Measurements on unstrained TiAl (phase not stated) find a band gap of 0 eV (metallic, no gap). According to LDA (VWN), gamma-TiAl (shear strain of +1.5% between the [110] and [001] directions) has a calculated energy gap of 0.00 eV. According to HSE06, MnZn3Te4 in R3m (spins 120° spiral) has a calculated energy gap of 2.40 eV. At the LDA level, HfMoS3Te in P3m1 shows a calculated energy gap of 0.00 eV. According to r²SCAN, InSbSeTe2 in C2 has a calculated energy gap of 0.00 eV. At the N12 level, PbSnSeTe in P3m1 shows a calculated energy gap of 0.00 eV. According to TPSS, In2Sb2S3Te3 in P2/m (cell parameters taken from Bi2Sb2S3Te3) has a calculated energy gap of 0.00 eV. According to PBEsol, Fr5BrClI3 in P1 (Cm atomic arrangement with 37% mixed pairs) has a calculated energy gap of 3.49 eV. According to HISS, Ag2CdGeS3Se in Cm has a calculated energy gap of 1.96 eV. According to HSE06, Ge2TeS3 in C2 (ε_[010] = -0.5%, uniaxial) has a calculated energy gap of 2.61 eV. According to DSH, C5H4Br2OS2 in C2/c (external pressure of 2 GPa) has a calculated energy gap of 4.21 eV. At the SCAN level, Sc3GaAl2N6 in Cm (ε_[001] = +1.6%, uniaxial) shows a calculated energy gap of 2.73 eV. According to LDA, MgNi2 in Fd-3m has a calculated energy gap of 0.00 eV. At the PBEsol level, Gd2MoO2 in I4/mmm (ε_[001] = +1%, uniaxial) shows a calculated energy gap of 0.00 eV. According to GW (G₀W₀@HSE06), In3BP2As2 in Cmm2 has a calculated energy gap of 0.86 eV. According to LDA, PdO2F2 in P-1 has a calculated energy gap of 0.85 eV. At the LDA+U level, Cs2KNiF6 in Fm-3m shows a calculated energy gap of 0.00 eV. At the PBEsol level, Co5Ni4 in I4/mmm (+1.5% shear strain between [001] and [110]) shows a calculated energy gap of 0.00 eV. At the HSE06 level, Ge4SeTe3 in Pm (external pressure of 4 GPa) shows a calculated energy gap of 0.39 eV. At the PBEsol+U+SOC level, UCdO4 in Cmmm shows a calculated energy gap of 2.35 eV. At the HSE06+D3 level, MgV2O2F8 in C2/m (+1% equibiaxial strain in (001)) shows a calculated energy gap of 5.49 eV. According to mBEEF, GeSi8C3 in P3m1 has a calculated energy gap of 0.00 eV. According to HLE17, TiNi2Si3 in R3m (at 3 GPa) has a calculated energy gap of 0.00 eV. At the r²SCAN level, MnPtTe in R3m shows a calculated energy gap of 0.00 eV. According to HSE06, NaLiBeGeSe4 in I-4 (ε_[001] = +0.5%, uniaxial) has a calculated energy gap of 3.11 eV.